First-principles data

* C solute at the Σ5 (310)[001] STGB in bcc W, interstitial, 3.15 solute atoms per nm²: r2SCAN (remark: the solute changed the boundary's structure) d_min(C-W) 2.26 angstrom, C solute Bader net charge -1.60 e, change in grain boundary normal expansion with respect to the clean boundary 0.06 angstrom